Calculated properties

Task: estimate the r²SCAN result for an O atom (bonded to 3 Ga and 1 Zn at 1.85 to 2.25 Å) in amorphous oxide of Ga and Zn in the atomic ratio 1:1 (quenched sample no. 4, free of defects) (remark: such values missed their lab check; a learned potential made the glass).
Answer: C_Q (e²qQ/h) of ¹⁷O 3.72 MHz and quadrupolar asymmetry 0.75

Task: estimate the r²SCAN result for an O atom (bonded to 1 In and 2 Ga at 1.88 to 2.08 Å) in amorphous oxide of In and Ga in the atomic ratio 1:2 (quenched sample no. 8, free of defects) (remark: such values missed their lab check; a learned potential made the glass).
Answer: C_Q (e²qQ/h) of ¹⁷O 4.74 MHz and quadrupolar asymmetry 0.18

Task: estimate the LAK on r²SCAN geometries result for an O atom (bonded to 2 Ga and 1 Zn; 3.79 Å from the defect) at an O vacancy (charge 0; the missing O was bonded to 3 Ga; nearest metals Ga at 1.2 Å, Ga at 1.7 Å, Ga at 3.0 Å, Zn at 3.1 Å and Ga at 3.5 Å) in non-crystalline In–Ga–Zn oxide with [In]:[Ga]:[Zn] = 1:4:1 (remark: such values missed their lab check; a learned potential made the glass).
Answer: C_Q (e²qQ/h) of ¹⁷O 4.82 MHz

Q: What does LAK on r²SCAN geometries give for an O atom (bonded to 3 In and 1 Zn; to 4 In without the defect; 3.21 Å from the defect) at interstitial H (charge +1; as a hydroxyl; nearest metals In at 2.7 Å, Zn at 2.7 Å, In at 2.8 Å, In at 2.9 Å and In at 3.2 Å) in amorphous oxide of In and Zn in the atomic ratio 5:1 (remark: such values missed their lab check; a learned potential made the glass; includes a lasting rearrangement of the glass)?
A: The C_Q (e²qQ/h) of ¹⁷O is 3.25 MHz.

Q: What does HSE06 on r²SCAN geometries give for an O atom (bonded to 3 In; 3.88 Å from the defect) at interstitial H (charge +1; as a hydroxyl; nearest metals In at 2.5 Å, In at 2.5 Å, In at 2.6 Å, In at 2.9 Å and Ga at 3.0 Å) in amorphous oxide of In and Ga in the atomic ratio 2:1 (remark: such values missed their lab check; a learned potential made the glass)?
A: The C_Q (e²qQ/h) of ¹⁷O is 4.65 MHz.

Q: What does HSE06 on r²SCAN geometries give for an O atom (bonded to 4 Ga; to 3 Ga without the defect; 2.94 Å from the defect) at an O vacancy with one H 2.9 Å away (charge -1; as H on metal; the missing O was bonded to 3 Ga; the metals nearest to the vacant site are Ga at 1.6 Å, Ga at 1.6 Å, Ga at 2.1 Å, Ga at 3.4 Å and Ga at 3.4 Å) in amorphous Ga-Zn oxide (Ga:Zn = 5:1) (remark: such values missed their lab check; a learned potential made the glass; metals trap two of the electrons; the sign means little, as η is near 1)?
A: The C_Q (e²qQ/h) of ¹⁷O is 2.57 MHz.

Q: What does r²SCAN give for an O atom (bonded to 4 In; 3.24 Å from the defect) at interstitial H (charge -1; as H on metal; nearest metals Zn at 1.7 Å, In at 1.9 Å, Zn at 2.8 Å, Zn at 3.0 Å and Zn at 3.4 Å) in amorphous oxide of In and Zn in the atomic ratio 2:1 (remark: such values missed their lab check; a learned potential made the glass; usually not the lowest form at this charge; includes a lasting rearrangement of the glass)?
A: The C_Q (e²qQ/h) of ¹⁷O is 1.95 MHz and the quadrupolar asymmetry is 0.13.

Task: estimate the r²SCAN result for an O atom (bonded to 4 Zn; 3.42 Å from the defect) at an O vacancy holding one H (charge -1; as H on metal; the missing O was bonded to 4 Zn; nearest metals Zn at 1.6 Å, Zn at 1.8 Å, Zn at 2.1 Å, Zn at 2.3 Å and Zn at 3.1 Å) in amorphous oxide of Ga and Zn in the atomic ratio 1:5 (remark: such values missed their lab check; a learned potential made the glass; it may ionize in a larger cell; metals trap two of the electrons, and in HSE06 such forms are almost never as stable as charge +1).
Answer: C_Q (e²qQ/h) of ¹⁷O 2.39 MHz and quadrupolar asymmetry 0.45

Q: What does LAK on r²SCAN geometries give for an O atom (bonded to 4 In; to 3 In without the defect; 3.80 Å from the defect) at interstitial H (charge +1; as a hydroxyl; nearest metals In at 2.6 Å, In at 2.7 Å, In at 2.7 Å, Ga at 2.8 Å and In at 3.0 Å) in amorphous In-Ga-Zn oxide (In:Ga:Zn = 3:2:1) (remark: such values missed their lab check; a learned potential made the glass)?
A: The C_Q (e²qQ/h) of ¹⁷O is 4.99 MHz.

Q: What does r²SCAN give for an O atom (bonded to 1 In, 2 Ga and 1 Zn at 1.91 to 2.15 Å) in amorphous In-Ga-Zn oxide (In:Ga:Zn = 2:3:1) (defect-free, quenched sample 5) (remark: such values missed their lab check; a learned potential made the glass)?
A: The C_Q (e²qQ/h) of ¹⁷O is -2.22 MHz and the quadrupolar asymmetry is 0.61.

Q: What does LAK on r²SCAN geometries give for an O atom (bonded to 2 Ga and 1 Zn; 3.33 Å from the defect) at interstitial H (charge +1; as a hydroxyl; nearest metals Ga at 2.4 Å, Zn at 2.5 Å, In at 2.6 Å, In at 3.1 Å and Zn at 3.1 Å) in a-InGaZnO4 (cooling rate 3 K/ps) (remark: such values missed their lab check; a learned potential made the glass)?
A: The C_Q (e²qQ/h) of ¹⁷O is 4.62 MHz.

Q: What does HSE06 on r²SCAN geometries give for an O atom (bonded to 2 In and 1 Ga; 1.63 Å from the defect) at interstitial H (charge +1; as a hydroxyl; nearest metals In at 2.6 Å, Ga at 2.7 Å, In at 2.7 Å, In at 2.8 Å and In at 2.8 Å) in non-crystalline In–Ga–Zn oxide with [In]:[Ga]:[Zn] = 3:1:1 (remark: such values missed their lab check; a learned potential made the glass)?
A: The C_Q (e²qQ/h) of ¹⁷O is 4.55 MHz.

Q: What does HSE06 on r²SCAN geometries give for an O atom (bonded to 2 In and 2 Ga; 2.89 Å from the defect) at an O vacancy with one H 2.1 Å away (charge -1; as H on metal; the missing O was bonded to 3 Ga; the metals nearest to the vacant site are Ga at 1.7 Å, In at 1.7 Å, Ga at 2.7 Å, Ga at 3.3 Å and Ga at 3.4 Å) in amorphous In-Ga oxide (In:Ga = 1:1) (remark: such values missed their lab check; a learned potential made the glass; metals trap two of the electrons, and in HSE06 such forms are almost never as stable as charge +1; includes a lasting rearrangement of the glass)?
A: The C_Q (e²qQ/h) of ¹⁷O is 3.16 MHz.

Q: What does LAK on r²SCAN geometries give for an O atom (bonded to 4 Zn; 2.76 Å from the defect) at an O vacancy (charge +2; the missing O was bonded to 1 Ga and 3 Zn; nearest metals Zn at 2.3 Å, Zn at 2.8 Å, Zn at 3.3 Å, Zn at 3.3 Å and Zn at 3.6 Å) in amorphous Ga-Zn oxide (Ga:Zn = 1:2) (remark: such values missed their lab check; a learned potential made the glass; includes a lasting rearrangement of the glass)?
A: The C_Q (e²qQ/h) of ¹⁷O is 1.93 MHz.

Q: What does r²SCAN give for an O atom (bonded to 1 In and 3 Ga; 3.38 Å from the defect) at an O vacancy with one H 2.3 Å away (charge -1; as H on metal; the missing O was bonded to 1 In, 2 Ga and 1 Zn; the metals nearest to the vacant site are Ga at 1.6 Å, In at 1.7 Å, Ga at 2.5 Å, Zn at 2.6 Å and In at 3.7 Å) in non-crystalline In–Ga–Zn oxide with [In]:[Ga]:[Zn] = 1:2:1 (remark: such values missed their lab check; a learned potential made the glass; metals trap two of the electrons, and in HSE06 such forms are almost never as stable as charge +1)?
A: The C_Q (e²qQ/h) of ¹⁷O is 3.95 MHz and the quadrupolar asymmetry is 0.57.

Task: estimate the HSE06 on r²SCAN geometries result for an O atom (bonded to 3 Ga; 3.16 Å from the defect) at an O vacancy with one H 3.2 Å away (charge -1; as H on metal; the missing O was bonded to 3 Ga; the metals nearest to the vacant site are Ga at 1.6 Å, In at 1.8 Å, Ga at 2.1 Å, Ga at 3.1 Å and Ga at 3.4 Å) in amorphous oxide of In and Ga in the atomic ratio 1:5 (remark: such values missed their lab check; a learned potential made the glass; metals trap two of the electrons, and in HSE06 such forms are almost never as stable as charge +1).
Answer: C_Q (e²qQ/h) of ¹⁷O 5.54 MHz

Task: estimate the r²SCAN result for an O atom (neighbours Zn at 1.84 Å (which has 3 O), Zn at 1.89 Å (4 O), In at 2.02 Å (5 O); 3.56 Å from the defect) at an O vacancy (charge 0; the missing O was bonded to 1 In and 3 Zn; nearest metals Zn at 1.7 Å, In at 2.4 Å, Zn at 2.4 Å, Zn at 2.7 Å and Zn at 3.0 Å) in amorphous oxide of In and Zn in the atomic ratio 1:2 (remark: such values missed their lab check; a learned potential made the glass).
Answer: C_Q (e²qQ/h) of ¹⁷O 3.92 MHz and quadrupolar asymmetry 0.76

Task: estimate the HSE06 on r²SCAN geometries result for an O atom (bonded to 4 In at 2.10 to 2.20 Å) in amorphous form of In2O3 (quenched sample no. 6, free of defects) (remark: such values missed their lab check; a learned potential made the glass).
Answer: C_Q (e²qQ/h) of ¹⁷O -1.51 MHz

Task: estimate the r²SCAN result for an O atom (bonded to 1 Ga and 2 Zn; 2.87 Å from the defect) at an O vacancy (charge +2; the missing O was bonded to 1 Ga and 3 Zn; nearest metals Zn at 1.7 Å, Zn at 2.4 Å, Ga at 2.4 Å, Zn at 3.0 Å and Ga at 3.3 Å) in non-crystalline In–Ga–Zn oxide with [In]:[Ga]:[Zn] = 1:1:2 (remark: such values missed their lab check; a learned potential made the glass; includes a lasting rearrangement of the glass).
Answer: C_Q (e²qQ/h) of ¹⁷O 4.49 MHz and quadrupolar asymmetry 0.47

Q: What does LAK on r²SCAN geometries give for an O atom (bonded to 1 In and 3 Zn; 3.44 Å from the defect) at interstitial H (charge -1; as a hydroxyl; nearest metals Zn at 2.4 Å, Zn at 2.4 Å, Zn at 2.7 Å, Zn at 2.7 Å and Zn at 3.0 Å) in amorphous In-Zn oxide (In:Zn = 1:5) (remark: such values missed their lab check; a learned potential made the glass; it may ionize in a larger cell; metals trap two of the electrons, and in HSE06 such forms are almost never as stable as charge +1; includes a lasting rearrangement of the glass)?
A: The C_Q (e²qQ/h) of ¹⁷O is 2.44 MHz.

Task: estimate the LAK on r²SCAN geometries result for an O atom (bonded to 2 In and 2 Zn; 3.24 Å from the defect) at interstitial H (charge -1; as H on metal; nearest metals Zn at 1.7 Å, In at 1.9 Å, Zn at 2.5 Å, Ga at 2.9 Å and In at 3.2 Å) in non-crystalline In–Ga–Zn oxide with [In]:[Ga]:[Zn] = 5:1:3 (remark: such values missed their lab check; a learned potential made the glass; usually not the lowest form at this charge).
Answer: C_Q (e²qQ/h) of ¹⁷O 2.62 MHz

Q: What does LAK on r²SCAN geometries give for an O atom (bonded to 1 In, 1 Ga and 2 Zn; 3.20 Å from the defect) at an O vacancy holding one H (charge -1; as H on metal; the missing O was bonded to 2 In, 1 Ga and 1 Zn; nearest metals Zn at 2.0 Å, In at 2.2 Å, In at 2.3 Å, Ga at 2.5 Å and Ga at 3.3 Å) in non-crystalline In–Ga–Zn oxide with [In]:[Ga]:[Zn] = 4:1:1 (remark: such values missed their lab check; a learned potential made the glass; it may ionize in a larger cell; metals trap two of the electrons, and in HSE06 such forms are almost never as stable as charge +1; the sign means little, as η is near 1)?
A: The C_Q (e²qQ/h) of ¹⁷O is -2.29 MHz.

Task: estimate the HSE06 on r²SCAN geometries result for an O atom (bonded to 3 Ga; 3.72 Å from the defect) at interstitial H (charge +1; as a hydroxyl; nearest metals Ga at 2.4 Å, Zn at 2.5 Å, Ga at 2.6 Å, Ga at 3.0 Å and Ga at 3.1 Å) in amorphous oxide of Ga and Zn in the atomic ratio 2:1 (remark: such values missed their lab check; a learned potential made the glass).
Answer: C_Q (e²qQ/h) of ¹⁷O 6.34 MHz